Simulation summary

* Cd<sub>4</sub>ZnS<sub>3</sub>Se<sub>2</sub> (Cm), neutral missing Se atom (next to 4 Cd), 30 atoms/cell: r2SCAN meta-GGA mean outward shift of the defect site's first shell of neighbours -0.335 Å, largest shift of a host atom 0.645 Å
* Pt4Ag, (101) film, about 10 Å thick ({531} on the underlying cubic axes), with Ni for the outermost Pt: DFT (PBEsol) density of states within about 0.2 eV of the Fermi level 1.362 states/eV per atom, spin polarisation near the Fermi level -23.88 %, largest spin moment on one atom 0.816 μB
* InAl<sub>5</sub>As<sub>6</sub> (P-4m2), S substitutional on As (site 2 of 3), 1 in every 12 substituted: r2SCAN meta-GGA lattice constant a 4.064 Å, lattice constant c 17.04 Å, mean distance from the doped site to its 4 nearest neighbours 2.437 Å, change in volume per atom -1.092 %
* Ca<sub>2</sub>CoSn<sub>8</sub> (P4/mmm): AM05 density of states within about 0.4 eV of the Fermi level 0.468 states/eV per atom
* SiC<sub>2</sub>N<sub>4</sub> (Pn-3m): HSE06+SOC calculated widest gap near the Fermi level 5.589 eV, calculated gap between filled and empty levels 5.589 eV
* ScHfP<sub>2</sub>(110) surface (I4<sub>1</sub>/amd), 5.5 Å slab: DFT (PBEsol) density of states within about 0.2 eV of the Fermi level 0.444 states/eV per atom
* ZrSn<sub>2</sub>Se<sub>6</sub> (P-3m1), P substitutional on Se (site 3 of 3), 1 in every 24 substituted: r2SCAN+D3(BJ) calculated widest gap near the Fermi level 0.539 eV, calculated gap between filled and empty levels 0.000 eV
* ScAl<sub>2</sub>N<sub>3</sub> (I-4m2), Sn substitutional on Al, 1 in every 10 substituted: optB88-vdW (remark: doubtful) net spin moment of the cell 0.404 μB, largest spin moment on one atom 0.034 μB
* NbNiSi<sub>2</sub>(100) surface (P4/nmm), 5.3 Å slab: r2SCAN meta-GGA work function 4.65 eV
* MgCu<sub>9</sub>In<sub>2</sub> (C2/m): DFT (PBEsol) density of states within about 0.4 eV of the Fermi level 0.376 states/eV per atom
* strontium disilicide (R-3m), neutral interstitial H atom, 24-atom host supercell, Si-rich regime: mBEEF (remark: doubtful: it includes the strain energy of another functional's geometry) defect formation energy 0.24 eV
* Pb<sub>5</sub>S<sub>3</sub>Te<sub>2</sub>(010) surface (R-3m), 4.3 Å slab: HSE06 hybrid DFT (remark: doubtful: it includes the strain energy of another functional's geometry) surface energy 0.15 J/m2
* Rb<sub>2</sub>CuAuCl<sub>6</sub> (I4/mmm), neutral missing Au atom, 40 atoms/cell: ωB97X net spin moment of the cell 1 μB, largest spin moment on one atom 0.593 μB
* BaMgAg (Pnma), (001) surface, 9.0 Å film: rev-vdW-DF2 calculated band gap 0.00 eV
* Ca<sub>2</sub>CdBi<sub>2</sub> (Cmc2<sub>1</sub>): r2SCAN meta-GGA lattice constant a 4.726 Å, lattice constant b 17.78 Å, lattice constant c 7.502 Å
* Sc2RhZn (P4/mmm): DFT (PBEsol) lowest optical phonon at the zone centre (negative if imaginary) 122.7 cm⁻¹
* Mo3ReS6Se2 (Pmm2, No. 25), neutral S_Se, calculated in a cell of 24 atoms: DFT-LDA (remark: doubtful: the cells may differ in a second way, such as a distortion that only some of them made, so their differences needn't come from the stated change) density of states within about 0.4 eV of the Fermi level 0.192 states/eV per atom
* Nb<sub>2</sub>Mo<sub>2</sub>O<sub>11</sub> (R-3m), Ta substitutional on Mo, 1 in every 4 substituted: r2SCAN+D3(BJ) net spin moment of the cell 1 μB, largest spin moment on one atom 0.457 μB
* NpS<sub>2</sub>(001) surface (P4/nmm), 14.9 Å slab: DFT (PBEsol) mean distance to the nearest neighbour 2.761 Å, distance between the film's outermost nuclei 12.98 Å, shortest distance between two atoms 2.725 Å
* LaTlSeTe(11-20) surface (R3m), 11.2 Å slab: r2SCAN meta-GGA ionization energy 4.36 eV
* Rh<sub>2</sub>Pt(100) surface (Pnma), 10.8 Å slab: AM05 density of states within about 0.2 eV of the Fermi level 1.810 states/eV per atom
* CsBC<sub>4</sub>N<sub>4</sub> (C2/c), neutral missing B atom, 40-atom supercell, referenced to the pure elements: MACE-MPA-0+D3(BJ) (machine-learned potential) defect formation energy 2.03 eV
* scheelite SrWO4 (I41/a), (101) surface, 4.9 Å film: HSE06 hybrid DFT calculated band gap 6.38 eV
* CaInAs (P4/nmm): r2SCAN meta-GGA energy of formation -0.89 eV/atom
* BaPd<sub>2</sub>Au(10-10) surface (R-3m), 8.0 Å slab: r2SCAN meta-GGA surface energy 1.08 J/m2
* KLiZnTe2 (I-4m2): r2SCAN meta-GGA volume 28.7 Å³/atom
* potassium manganese chloride (P-1), neutral missing Cl atom (site 3 of 3), 30 atoms/cell: DFT (PBEsol) net spin moment of the cell 0.970 μB, largest spin moment on one atom 4.147 μB
* Ba<sub>2</sub>RhPdGa (P4/nmm), Rb substitutional on Ba (10-fold site), dopant: Rb, 25%: v2-sregTM density of states within about 0.4 eV of the Fermi level 0.465 states/eV per atom
* antimony selenide, S substitutional on Se (site 1 of 2) in a sheet, 1 in every 18 substituted: DFT-LDA (remark: doubtful: the result may have an error that comes from the set-up or the analysis) ionization energy 5.07 eV
* K<sub>5</sub>PdO<sub>2</sub>I (P4/mmm), neutral missing I atom, 36-atom supercell, referenced to the pure elements: r2SCAN meta-GGA defect formation energy 4.15 eV
* Ta<sub>2</sub>RhC (R-3m), vanadium substitutional on Ta, 1 in every 14 substituted: HSE06 hybrid DFT density of states within about 0.4 eV of the Fermi level 0.396 states/eV per atom
* NaCaCoH<sub>6</sub> (F-43m), neutral missing Na atom, 36-atom supercell, referenced to the pure elements: DFT (PBEsol) defect formation energy 3.39 eV